{"compound": "Hf2ZrC3", "space_group": "No. 139", "system": "(110) slab, 9.3 Å film", "method": "vdW-DF3-opt2", "calculated energy gap [eV]": 0.00}
{"compound": "TlSe-type thallium indium telluride", "space_group": "No. 140", "system": "(101) slab, 8.1 Å film", "method": "GGA-PBEsol", "calculated energy gap [eV]": 0.80, "experiment": "bulk TlInTe2 (I4/mcm): band gap 0.86 eV (indirect)"}
{"compound": "Pb3Zn2S5", "space_group": "No. 12", "system": "(010) slab, 8.2 Å film", "method": "HSEsol+SOC", "calculated energy gap [eV]": 1.82}
{"compound": "La3Ni3Ge2", "space_group": "Cmcm", "method": "r2SCAN+rVV10", "calculated energy gap [eV]": 0.00}
{"compound": "Cs2PbZn2S4", "space_group": "No. 12", "method": "PBEsol+D3(BJ)", "calculated energy gap [eV]": 1.53}
{"compound": "Nb2Rh5Pt5", "space_group": "C2/m", "method": "HSE", "calculated energy gap [eV]": 0.00}
{"compound": "HgSbAs", "space_group": "P3m1", "method": "HSE", "calculated energy gap [eV]": 0.00}
{"compound": "Pd2AsTe", "space_group": "No. 14", "system": "(001) slab, 8.6 Å film", "method": "r²SCAN", "calculated energy gap [eV]": 0.00}
{"compound": "Al3B2As5", "space_group": "No. 44", "method": "HSE", "calculated energy gap [eV]": 1.34}
{"compound": "V3Mo", "space_group": "No. 63", "system": "(110) slab, 9.8 Å film", "method": "r²SCAN", "calculated energy gap [eV]": 0.00}
{"compound": "Nb5V", "space_group": "No. 12", "system": "(110) slab, 6.1 Å film", "method": "HSE", "calculated energy gap [eV]": 0.00}
{"compound": "LaYRhCu", "system": "(110) film, about 10 Å thick, with Pr for the outermost La", "method": "GGA-PBEsol", "calculated energy gap [eV]": 0.00}
{"compound": "D0a TiCu3", "system": "(100) slab, 4.3 Å film", "method": "r2SCAN+D3(BJ)", "calculated energy gap [eV]": 0.00}
{"compound": "LaCu2InGe", "space_group": "No. 129", "method": "r²SCAN", "calculated energy gap [eV]": 0.00}
{"compound": "HfSi2C3", "space_group": "No. 44", "system": "(100) slab, 4.8 Å film", "method": "HSE", "calculated energy gap [eV]": 0.55}
{"compound": "SnTe3", "space_group": "No. 123", "system": "(110) slab, 9.4 Å film", "method": "r²SCAN", "calculated energy gap [eV]": 0.00}